First-principles data

Formula  Space group  Case  Theory  Remark  Result
trigonal Ce<sub>2</sub>GeBr<sub>2</sub>  P-3m1, no. 164  -  HSE06+D3(BJ)  doubtful: it includes the strain energy of another functional's geometry  ΔH<sub>f</sub> -1.94 eV/atom
trigonal RhLiSe<sub>2</sub>  P-3m1, no. 164  pressurized to 8 GPa  HSE  -  volumetric change -10.10 %
rhombohedral OsNa<sub>2</sub>Cl<sub>6</sub>  R-3, no. 148  (0001) in-plane biaxial strain of -1.5%  revTPSS  -  maximum atom-resolved spin moment 0.000 μB
monoclinic Sn<sub>3</sub>In<sub>3</sub>Pd<sub>4</sub>  P2/c, no. 13  -  HSE  -  density of states N(E) averaged over approximately E<sub>F</sub> ± 0.4 eV 0.316 states/eV per atom